{"formula": "wurtzite GaN", "sg": "P63mc", "case": "Fe on Ga's site next to interstitial N, charge +2, spin 2, about C1 symmetry, nucleus: Ga with 4 N at 1.93 to 1.96 Å, 3.2 Å from the atom with the most spin, mean of 2 alike", "xc": "PBEsol on HSE06 geometries", "remark": "may be spin-contaminated", "⁶⁹Ga quadrupole coupling constant [MHz]": -7.49, "∫(ρ↑ − ρ↓) dV over the atom's Voronoi cell [electrons]": 0.014}
{"formula": "beta-Ga2O3", "sg": "C2/m", "case": "Li on Ga's site next to Ti on Ga's site, charge 0, spin 1/2, on the Ga site with 4 O at a mean 1.84 Å and the Ga site with 6 O at a mean 2.00 Å, about C1 symmetry, nucleus: Ga with 4 O at 1.82 to 1.89 Å, 1.89 Å from the atom with the most spin", "xc": "PBEsol on HSE06 geometries", "⁶⁹Ga quadrupole coupling constant [MHz]": -19.9, "∫(ρ↑ − ρ↓) dV over the atom's Voronoi cell [electrons]": -0.004}